Q: What does HSE06 ΔSCF on r2SCAN+rVV10 geometries give for an O atom (in C6H15O3Si; bonded to C and Si, and to Zn of the surface) of reacted Si(OEt)4 (split into C6H15O3Si (on O and Zn) and C2H5O (on Zn)) on bare amorphous InGaZnO4 (coverage 0.86 per nm²) (remark: not checked against measurements; one small patch, and a learned potential made the glass; other products may be lower)?
A: The O 1s BE shift from O bonded to C and Si in TEOS vapor is 1.05 eV.

Task: estimate the transition-state theory on r2SCAN+rVV10 result for the etch step (*O)3Si(OH) + HCl(g) → (*O)3SiCl + H2O(g) (HCl replacing OH) on α-quartz SiO2(10-10) with 7.6 vicinal silanols per nm² (simulation box with 1.31 nm² in-plane area) (remark: this method missed its lab check on barriers).
Answer: base-10 logarithm of the reaction rate in s⁻¹ per unoccupied site, starting from the gaseous reactant at 1 Torr and 25 °C -16.1, base-10 logarithm of the reaction rate in s⁻¹ per unoccupied site, starting from the gaseous reactant at 1 Torr and 250 °C -8.4, base-10 logarithm of the reaction rate in s⁻¹ per unoccupied site, starting from the gaseous reactant at 1 Torr and 600 °C -4.2, log base 10 of the per-second reaction rate constant of the adsorbed species at 25 °C -12.4, log base 10 of the per-second reaction rate constant of the adsorbed species at 250 °C -2.0 and log base 10 of the per-second reaction rate constant of the adsorbed species at 600 °C 3.6

Q: What does ωB97M-V//PBE0-D3(BJ) give for the gas-phase reaction Y(vinyl)3 → YH(vinyl)2 + C2H2 (remark: not checked against measurements)?
A: The enthalpy change of the reaction at 298 K is 193.2 kJ mol⁻¹, the G(products) − G(reactants) at 298 K and 1 bar is 152 kJ mol⁻¹, the G(products) − G(reactants) at 500 K and 1 bar is 123 kJ mol⁻¹ and the G(products) − G(reactants) at 700 K and 1 bar is 92 kJ mol⁻¹.

Task: estimate the ωB97M-V//r2SCAN+rVV10 result for SiMe4 adsorbed on bare β-Ga2O3(010) (molecular adsorption, coverage 0.73 nm⁻²) (remark: not checked against measurements; the surface is metastable, as it has a lower form).
Answer: E_slab+ads − E_slab − E_ads,free -0.89 eV